Simulation summary

Sb_5/ML-MoSe2 (ML = monolayer), no chemical reaction with the support by rev-vdW-DF2 (remark: the same calculation in r2SCAN+rVV10 missed its lab check) => energy of the heaped or upright form less the flat-lying form -0.82 eV